Computed values

compound; symmetry; system; method; remark; result
In6N4PAs; P3m1; C_N defect (site 3 of 4), 1 in every 12 substituted; PBEsol; -; computed highest occupied to lowest unoccupied eigenvalue gap 0.000 eV
K2CdSn; Cmcm; -; r²SCAN+D3(BJ)-ATM; -; computed highest occupied to lowest unoccupied eigenvalue gap 0.170 eV
Zn2CdMgSe4; P3m1; In_Zn defect (site 1 of 2), 1 in every 8 substituted; HSE06; -; computed highest occupied to lowest unoccupied eigenvalue gap 0.000 eV
AlSc4YN6; Pm; -; PBEsol; doubtful: it relaxed to a cell whose proportions differ from the given one's by over 8%; computed highest occupied to lowest unoccupied eigenvalue gap 0.131 eV
CaAs2; Pnma; -; r2SCAN; -; computed highest occupied to lowest unoccupied eigenvalue gap 0.000 eV
Al3In2Sc3N8; P3m1; neutral V_N defect (next to 3 Al and 1 In), supercell of 48 atoms; DD-r²SCANH; -; "computed highest occupied to lowest unoccupied eigenvalue gap 0.000 eV; total spin magnetic moment of the cell 1 μ_B; largest atomic spin magnetic moment 0.058 μ_B"
In6NAs5; Cm; neutral H_i defect, supercell of 36 atoms; HSE06; -; computed highest occupied to lowest unoccupied eigenvalue gap 0.000 eV
Mn2La3Sb3O14; R-3m; Ga_Mn defect (8-fold site), 1 in every 4 substituted; HSE06; -; "computed highest occupied to lowest unoccupied eigenvalue gap 0.499 eV; total spin magnetic moment of the cell 16 μ_B; largest atomic spin magnetic moment 4.449 μ_B"
HfTi2SnS8; P2/m; neutral Hf interstitial, 24-atom cell; HSE06+D3(BJ); -; computed highest occupied to lowest unoccupied eigenvalue gap 0.000 eV
Sb2VO5; P-1; -; HSE06; -; "computed highest occupied to lowest unoccupied eigenvalue gap 3.204 eV; largest atomic spin magnetic moment 1.017 μ_B"
C40 CrSi2; P6222; Te substituting for Si, 1 in 18; r²SCAN+rVV10; -; computed highest occupied to lowest unoccupied eigenvalue gap 0.104 eV
Al3GaSb4; P3m1; neutral V_Sb defect (site 1 of 4), supercell of 32 atoms; r2SCAN; doubtful: the moment doesn't fit the electron count, so bands are partly filled on this k-mesh; computed highest occupied to lowest unoccupied eigenvalue gap 0.000 eV
Ge2Sb4STe7; Cm; -; r²SCAN+rVV10; -; computed highest occupied to lowest unoccupied eigenvalue gap 0.020 eV
H4CoO2Br2; C2/m; neutral O interstitial, 27-atom cell; HSE06; -; "computed highest occupied to lowest unoccupied eigenvalue gap 3.891 eV; total spin magnetic moment of the cell 9 μ_B; largest atomic spin magnetic moment 2.624 μ_B"
Hf3N2O3; Cm; Se_N defect (site 1 of 4), 1 in every 8 substituted; DSH; -; "computed highest occupied to lowest unoccupied eigenvalue gap 1.756 eV; total spin magnetic moment of the cell 1 μ_B; largest atomic spin magnetic moment 0.167 μ_B"
zinc-blende boron phosphide; F-43m; Pt_B defect, 1 in every 27 substituted; Hartree-Fock; -; computed highest occupied to lowest unoccupied eigenvalue gap 0.000 eV
CZTSe; I-42m; Mn_Cu defect, 1 in every 8 substituted; r2SCAN; doubtful: the moment doesn't fit the electron count, so bands are partly filled on this k-mesh; computed highest occupied to lowest unoccupied eigenvalue gap 0.000 eV
orthorhombic cadmium stannate; -; Co_Cd defect, 1 in every 8 substituted; GW (G₀W₀@r²SCAN); -; computed highest occupied to lowest unoccupied eigenvalue gap 0.654 eV
orthorhombic iron disilicide; -; Br_Fe defect (site 2 of 2), 1 in every 16 substituted; LDA; -; computed highest occupied to lowest unoccupied eigenvalue gap 0.000 eV
AlGa5As2Sb4; Pm; neutral V_Ga defect (site 1 of 5), supercell of 24 atoms; LDA; -; computed highest occupied to lowest unoccupied eigenvalue gap 0.000 eV
Al7As2Sb5; P1; neutral V_Sb defect (site 4 of 5), supercell of 42 atoms; r2SCAN; doubtful: the moment doesn't fit the electron count, so bands are partly filled on this k-mesh; computed highest occupied to lowest unoccupied eigenvalue gap 0.000 eV
ZnHg2STe2; Cm; As_Te defect (site 2 of 4), 25% As doping; r2SCAN; -; computed highest occupied to lowest unoccupied eigenvalue gap 0.000 eV
Ag2ZnSnSTe3; Cm; I substituting for Te (site 2 of 2), 1 in 12; HSE06; -; computed highest occupied to lowest unoccupied eigenvalue gap 0.000 eV
Ga6NP3As2; Pm; -; HSE06; -; "computed highest occupied to lowest unoccupied eigenvalue gap 0.197 eV; computed maximum bandgap in the neighbourhood of the Fermi energy 0.210 eV"